Compound; Space group; Method; Lowest Γ-point phonon frequency excluding acoustic modes (imaginary reported as negative) [cm^-1]
Sb2STe2; C2/m, #12; DFT (PBE); -51.30